Computed values

Zn solute atom at the [1-10]-axis Σ3 symmetric tilt CSL boundary on the (112) plane of bcc Mo, substitutional at the most open Mo site, one solute per 0.73 nm²
functional: r2SCAN meta-GGA
remark: this method missed its lab check
E_seg vs. substitutional solute in bulk Mo (E_seg < 0: segregation favored): 0.00 eV